Calculated properties

amorphous Ga-Zn-O with Ga:Zn = 1:2, O atom (bonded to 1 Ga and 2 Zn at 1.82 to 1.92 Å), undefected host, quenched structure no. 7 by LAK on r2SCAN geometries (remark: such values missed their lab check; a learned potential made the glass) -> quadrupole coupling C_Q of ¹⁷O 5.24 MHz
gaseous SiCpMe, name: (cyclopentadienyl)(methyl)silicon by binary-encounter-Bethe (BEB) theory on G0W0 levels//ωB97X-D3(BJ) (remark: not checked against measurements) -> electron-impact ionization rate coefficient (Maxwellian electrons, kT = 2 eV) 1.1e-15 m³/s, electron-impact ionization rate coefficient (Maxwellian electrons, kT = 3 eV) 6.7e-15 m³/s, electron-impact ionization rate coefficient (Maxwellian electrons, kT = 5 eV) 3.5e-14 m³/s, electron-impact ionization rate coefficient (Maxwellian electrons, kT = 10 eV) 1.6e-13 m³/s
amorphous Ga-Zn-O with Ga:Zn = 5:1, O atom (bonded to 2 Ga and 2 Zn; 2.60 Å from the defect) at an O vacancy with one H 3.9 Å away (charge +1; as H on metal; the missing O was bonded to 3 Ga; the metals nearest to the vacant site are Ga at 1.8 Å, Ga at 2.1 Å, Ga at 2.4 Å, Ga at 2.9 Å and Ga at 3.2 Å) by r2SCAN meta-GGA (remark: such values missed their lab check; a learned potential made the glass) -> quadrupole coupling C_Q of ¹⁷O -3.44 MHz, field-gradient asymmetry η 0.74
H2 adsorbed on the Al-terminated Al3Ta(110) surface pre-covered by 15.8 Ta nm⁻², in-plane cell area 1.4 nm² by rev-vdW-DF2 (remark: an adsorbed state may be short-lived; it may split as it lands) -> shortest bond from adsorbate H to surface Ta 2.07 Å, H-H bond length within the adsorbate 0.81 Å
van der Waals heterostructure of monolayer ZrS2 on polar monolayer In2Te3 (α-In2Se3 structure), 2×2/√3×√3 stacking, 30° rotation, mismatch taken up by the polar layer, its sixfold-coordinated side facing ZrS2 and its dipole pointing away by rev-vdW-DF2 (remark: not checked against measurements) -> valence band offset (ZrS2's edge minus the polar layer's) -0.916 eV, valence band edge of ZrS2 relative to the vacuum below the polar layer -5.484 eV, conduction band offset (ZrS2's edge minus the polar layer's) -0.306 eV, conduction band edge of ZrS2 relative to the vacuum below the polar layer -4.388 eV
Sr-doped rocksalt Zn0.67Mg0.33O with 16.7% of the cation sites substituted, no applied stress, one SQS realization with cell contents Zn24Mg16Sr8O48 by r2SCAN meta-GGA (remark: the same calculation in r2SCAN+rVV10 missed its lab check) -> energy relative to the wurtzite phase 73.3 meV per formula unit
diffusion of the pair of substitutional B and a vacancy on Si sites along the (011) twin boundary in MnP-type NiSi by RPBE (remark: not checked against measurements) -> segregation energy from the same defect in bulk NiSi (negative if bound) -0.41 eV
diamond-cubic Ge [Fd-3m], S on Ge's site next to Sn on Ge's site, at the measured lattice, charge +2, atom: Sn with 3 Ge at 2.59 Å and 1 S at 2.65 Å, part of the defect by r2SCAN meta-GGA -> Bader charge of Sn (ground state) 0.52 e
rutile MgF2, barium replacing magnesium (Ba_Mg) by DD-RSH-CAM (remark: the host's gap may be too wide) -> transition level above valence band (+1/0) 3.30 eV, transition level below conduction band (+1/0) 10.92 eV
AlH(CH3)2* → Al(CH3)2* + H* step on Al/Ni-terminated NiAl(110) carrying 2.4 preadsorbed acetylacetonate (acac) ligands per nm², 1.64 nm² cell, acac: acetylacetonate by harmonic transition-state theory on r2SCAN+rVV10//rev-vdW-DF2 (remark: the same calculation in rev-vdW-DF2 missed its lab check on clean surfaces' barriers) -> log10 of the reaction probability per collision from the gas (300 °C, if the layer doesn't block it) 0.0
gaseous Ta(NtBu)F, name: (tert-butylimido)fluorotantalum by G0W0@ωB97X-D3(BJ)//ωB97X-D3(BJ) (remark: not checked against measurements; spin-contaminated) -> binding energy of occupied level 13 (counted from the highest, with levels of like energy grouped) 17.8 eV, binding energy of occupied level 14 (counted from the highest, with levels of like energy grouped) 22.4 eV, binding energy of occupied level 15 (counted from the highest, with levels of like energy grouped) 22.9 eV, binding energy of occupied level 16 (counted from the highest, with levels of like energy grouped) 26.7 eV, binding energy of occupied level 17 (counted from the highest, with levels of like energy grouped) 35.5 eV
wurtzite GaN [P63mc], F on N's site next to Mg on Ga's site, in its lowest form at each charge by DD-r2SCAN (remark: not checked against measurements) -> relaxation volume (charge -1, Fermi level at the valence band top) 7.0 Å³, relaxation volume (charge -1, Fermi level at the conduction band bottom) 1.0 Å³, slope of the formation energy with tensile biaxial strain in the (001) plane (charge -1, Fermi level at the valence band top) -38 meV/%, slope of the formation energy with tensile strain under uniaxial stress along [100] (charge -1, Fermi level at the valence band top, minimum over orientations) -56 meV/%, slope of the formation energy with tensile strain under uniaxial stress along [100] (charge -1, Fermi level at the valence band top, maximum over orientations) 50 meV/%
Cl loss from Si2Cl6* to give SiCl2SiCl3* and Cl* on the Si-terminated (112) facet of tetragonal-phase MoSi2 already carrying 4.8 I adatoms per nm², in-plane cell area 1.24 nm² by r2SCAN+rVV10//rev-vdW-DF2 (remark: the same calculation in rev-vdW-DF2 missed its lab check on clean surfaces' barriers; the barrier may be too high, as the path starts above the reactants' lowest state; the surface itself rearranges; the layer rearranges into a higher form than its reference, and a lower one may exist; the clean surface's value is doubtful; it binds differently on the clean surface) -> energy of the transition state less that on the clean surface, both relative to the gas 1.65 eV
CoI* -> Co* + I* on Co/Si-terminated CoSi2 (110) by harmonic transition-state theory on optB88-vdW//rev-vdW-DF2 (remark: the same calculation in rev-vdW-DF2 missed its lab check on barriers) -> log10 of the forward rate constant in s⁻¹ (200 °C) 9.8, log10 of the forward rate constant in s⁻¹ (300 °C) 10.2, log10 of the forward rate constant in s⁻¹ (400 °C) 10.5, log10 of the backward rate constant in s⁻¹ (300 °C, per site at unit coverages) 8.5
amorphous oxide with a metal composition of In:Ga:Zn = 1:2:1, In atom (bonded to 6 O at 2.15 to 2.30 Å), undefected host, quenched structure no. 6 by LAK on r2SCAN geometries (remark: such values missed their lab check, which had only other elements; a learned potential made the glass) -> quadrupole coupling C_Q of ¹¹⁵In 196 MHz
solution-phase reaction Br2 + Al(OH)2(PH2)(H2O) → PH2Br + AlBr(OH)2(H2O) (solvent: water), 1 M in pure H2O, no dissociation, no explicit solvent waters by r2SCAN-D4/SMD//B3LYP-D4 (remark: checked against only a few measurements) -> Gibbs energy of reaction at 25 °C -243.1 kJ/mol
gallium arsenide GaAs, gallium–oxygen defect pair (Ga_As–O_As), charge -1, Cs symmetry, local vibrational mode: the highest of 2 found about its light atoms by r2SCAN meta-GGA -> isotope shift of the harmonic wavenumber (¹⁸O in place of ¹⁶O at the defect's O) -20.4 cm-1
(2×2)-O/Ru(0001), 0.25 ML in hcp hollow sites, band of the rock of CH3 bonded to C (the higher in wavenumber of 2 such; one mode per cell) at the reacting site after the step Pt(MeCp)Me3 → Pt(MeCp)Me2* + Me*, in-plane cell area of 1.0 nm² by rev-vdW-DF2 (remark: such values missed their lab check in r2SCAN+rVV10; the product may have lower forms) -> harmonic wavenumber 1005 cm-1
monoclinic HfO2 [P21/c, no. 14], magnesium–zirconium defect pair (Mg_Hf–Zr_Hf), charge -1, spin 1/2, about C1 symmetry, nucleus: Hf with 7 O at 2.04 to 2.23 Å, 2.23 Å from the atom with the most spin by DD-PBE0 on HSE06 geometries (remark: this charge is never the stable one; the isotropic part lacks core polarization) -> isotropic ¹⁷⁷Hf hyperfine coupling a -15.7 MHz, axial ¹⁷⁷Hf hyperfine coupling b (A∥ = a + 2b) -0.71 MHz
Ge-Si bond oxidation in an aqueous medium with H2O2 as the oxidizing agent (SiGe represented by a GeH2(SiH3)-SiH3 cluster), microsolvated by 2 additional H2O, c(etchant) = 1 mol/L, oxidation in multiple steps by B3LYP-D4/C-PCM (remark: this method missed its lab check; ωB97M-V's barriers for Ge and SiGe are far above those from measured etch rates) -> Gibbs energy rise at 25 °C (between the two points that set ωB97M-V's barrier) 132.9 kJ/mol
hexagonal La2O3 [P-3m1], Cu on La's site, charge -1, spin 1/2, about Cs symmetry, nucleus: O with 1 Cu at 2.12 Å and 5 La at 2.63 to 2.94 Å, 2.12 Å from the atom with the most spin by r2SCAN on HSE06 geometries -> quadrupole coupling eQVzz/h of ¹⁷O -3.92 MHz, net spin on the atom (in its Voronoi cell) 0.127 electrons
zirconium boride ZrB2 [P6/mmm, no. 191], platinum interstitial migration by r2SCAN meta-GGA -> magnetic moment of Pt (in the lowest state) 0 μB, relaxation volume (in the lowest state) 29.6 Å³, shortest Pt-B distance (in the lowest state) 2.07 Å, shortest Pt-Zr distance (in the lowest state) 2.67 Å
magnesium oxide MgO, scandium–vacancy defect pair (Sc_Mg–Va_Mg), charge +2, spin 3/2, about C2v symmetry, nucleus: Sc with 6 O at 2.05 to 2.17 Å, part of the defect, 3.57 Å from the atom with the most spin by PBEsol on HSE06 geometries (remark: not checked against measurements) -> quadrupole coupling eQVzz/h of ⁴⁵Sc 6.58 MHz
α-cristobalite SiO2(101) with 4.9 single silanols per nm², etch step (*O)SiF3 + HF(g) + HF(g) → *OH + HF(g) + SiF4(g) (HF breaking the last Si-O back bond, with a second HF as the proton's relay; once the site has reacted with 2 HF), 1.63 nm² cell by r2SCAN+rVV10 (remark: not checked against measurements) -> co-adsorption energy of both molecules before reaction (negative if bound) -1.36 eV, reaction energy (from the separated reactants to the separated products) -0.11 eV, reaction energy (from the separated reactants to the separated products, at the best site found) -0.20 eV, reaction energy (from the separated reactants to the adsorbed products, before desorption) -1.06 eV, desorption energy of both gaseous products 0.95 eV